1. In2Ga3As4Bi [I-4m2]: r²SCAN volume per atom 26.7 A^3/atom
2. AlSc2N3 [C2/m], [010]–[100] shear strain: +2.25%: HSE06 lowest zone-center optical phonon frequency (negative if imaginary) 87.71 cm-1
3. Al4As3Bi [Amm2]: AM05 calculated energy gap 0.15 eV
4. AuGaTe2 [P1]: M08-SO calculated lowest direct band-gap energy E_dir 2.986 eV